Computed values

Sc6MnNi in No. 44 was studied in DFT-r2SCAN, where its mass per unit volume equals 3.83 g/cm³, its energy above the convex hull of competing phases equals 28 meV/atom and its density of states at the Fermi energy equals 0.84 per eV per atom.
RuNbO4 in No. 109 was studied in DFT-PBEsol, where its mass per unit volume equals 6.50 g/cm³, its energy above the convex hull of competing phases equals 31 meV/atom and its density of states at the Fermi energy equals 0.44 per eV per atom.
Ni7S16 in No. 148 was studied in DFT-r2SCAN, where its mass per unit volume equals 4.23 g/cm³, its energy above the convex hull of competing phases equals 16 meV/atom, its cohesive energy E_c equals 3.85 eV/atom and its density of states at the Fermi energy equals 0.20 per eV per atom.
Within DFT-r2SCAN, La3Nb2Ge2 in No. 123 is found to have a mass per unit volume of 6.81 g/cm³, an energy above the convex hull of competing phases of 133 meV/atom, a cohesive energy E_c of 5.15 eV/atom and a density of states at the Fermi energy of 0.60 per eV per atom.
YZr2Te3 in No. 44 was studied in r2SCAN+rVV10, where its mass per unit volume equals 7.06 g/cm³, its energy above the convex hull of competing phases equals 58 meV/atom and its density of states at the Fermi energy equals 0.24 per eV per atom.
Ba4CuN3 in No. 10 was studied in r2SCAN+rVV10, where its mass per unit volume equals 5.12 g/cm³, its energy above the convex hull of competing phases equals 48 meV/atom, its cohesive energy E_c equals 4.00 eV/atom and its density of states at the Fermi energy equals 0.20 per eV per atom.
Mn3Ga2 in No. 139 was studied in DFT-r2SCAN, where its mass per unit volume equals 7.11 g/cm³, its energy above the convex hull of competing phases equals 27 meV/atom, its cohesive energy E_c equals 3.26 eV/atom and its density of states at the Fermi energy equals 0.47 per eV per atom.
TiTa3N6 in No. 12 was studied in DFT-r2SCAN, where its mass per unit volume equals 9.27 g/cm³, its energy above the convex hull of competing phases equals 36 meV/atom, its cohesive energy E_c equals 7.10 eV/atom and its density of states at the Fermi energy equals 0.07 per eV per atom.
Hg3As4O12Br2 in No. 2 was studied in r2SCAN+rVV10, where its mass per unit volume equals 7.25 g/cm³ and its cohesive energy E_c equals 3.54 eV/atom.
Within DFT-r2SCAN, PmUSn3 in Cmmm is found to have a mass per unit volume of 8.97 g/cm³, an energy above the convex hull of competing phases of 70 meV/atom and a density of states at the Fermi energy of 0.47 per eV per atom.
Within DFT-r2SCAN, Sr3GaO2 in No. 59 is found to have a mass per unit volume of 4.68 g/cm³, an energy above the convex hull of competing phases of 52 meV/atom, a cohesive energy E_c of 4.42 eV/atom and a density of states at the Fermi energy of 0.19 per eV per atom.
Within r2SCAN+rVV10, Pt2Se in No. 166 is found to have a mass per unit volume of 13.62 g/cm³, an energy above the convex hull of competing phases of 276 meV/atom, a cohesive energy E_c of 4.98 eV/atom and a density of states at the Fermi energy of 0.50 per eV per atom.